Hf2Ni8As3P (Amm2) by DFT (r2SCAN) → formation energy from the elements -0.59 eV/atom
LuYLa₂O₆ (#156) by MACE-MPA-0+D3(BJ) (machine-learned potential) → formation energy from the elements -3.70 eV/atom
Pt₃HfSe₄Te₄ (#156), nanosheet, layer number N = 1 by DFT (LDA) (remark: doubtful: it includes the strain energy of another functional's geometry) → formation energy from the elements -0.39 eV/atom
FeMo₂ (#69) by SevenNet-0 (machine-learned potential) → formation energy from the elements -0.06 eV/atom
gamma-lithium aluminum oxide by DFT (LDA) (remark: doubtful: it includes the strain energy of another functional's geometry) → formation energy from the elements -2.97 eV/atom; vs experimental value: formation enthalpy = -1188.7 kJ/mol (γ, 298.15 K, solution calorimetry)
ordered Sn₀.₅GeSi₅.₅C (#8) by DFT (PBEsol) → formation energy from the elements 0.28 eV/atom
CoNiGeSi (Pmm2) by SevenNet-0 (machine-learned potential) → formation energy from the elements -0.33 eV/atom
Ga₆As₂Sb₃P (#8) by MACE-MPA-0+D3(BJ) (machine-learned potential) → formation energy from the elements -0.19 eV/atom
AlInNSb (#160) by DFT (PBE) → formation energy from the elements 0.02 eV/atom
NiCo₂Fe (#123) by DFT (PBEsol) → formation energy from the elements 0.03 eV/atom
Ni₁₀Pd₂CoFeMn₂ (#139) by DFT (PBE) (remark: doubtful: it includes the strain energy of another functional's geometry) → formation energy from the elements -0.07 eV/atom
CdZnO2 (R3m) by PBE+D3(BJ) (remark: doubtful: it includes the strain energy of another functional's geometry) → formation energy from the elements -1.17 eV/atom
GeSi3 (P3m1) by DFT (PBE) (remark: doubtful: it includes the strain energy of another functional's geometry) → formation energy from the elements 0.03 eV/atom
ordered Zn₀.₈₇₅Cd₀.₁₂₅S₀.₂₅Se₀.₂₅Te₀.₅ (#6) by PET-OMat-S (machine-learned potential) → formation energy from the elements -0.56 eV/atom
TaIrTe4 (Pmn21) by DFT (LDA) (remark: doubtful: it includes the strain energy of another functional's geometry) → formation energy from the elements -0.25 eV/atom
CSi₂ (#74) by DFT (r2SCAN) (remark: doubtful: it includes the strain energy of another functional's geometry) → formation energy from the elements 0.51 eV/atom
Mg₄AsBr₄Cl (#174) by DFT (PBEsol) → formation energy from the elements -1.30 eV/atom
ordered In₁.₅Al₀.₅S₃ (#146) by DFT (PBEsol) → formation energy from the elements -0.69 eV/atom
SnTiCa₂O₆ (#123) by DFT (r2SCAN) (remark: doubtful: it includes the strain energy of another functional's geometry) → formation energy from the elements -2.89 eV/atom
chalcopyrite copper gallium selenide (#122) by MS2 (remark: doubtful: it includes the strain energy of another functional's geometry) → formation energy from the elements -0.43 eV/atom; vs experimental value: formation enthalpy = -316.6 kJ/mol
MgGaAlS₄ (#160), nanosheet, layer number N = 1 by PBE+D3(BJ) → formation energy from the elements -0.92 eV/atom
LaSbTe (#129) by DFT (PBEsol) (remark: doubtful: it includes the strain energy of another functional's geometry) → formation energy from the elements -1.28 eV/atom
Nb₃Al₃N₈ (#6) by SevenNet-l3i5 (machine-learned potential) → formation energy from the elements -0.97 eV/atom
Sb2STe2 (P21/m) by DFT (PBEsol) (remark: doubtful: it includes the strain energy of another functional's geometry) → formation energy from the elements -0.12 eV/atom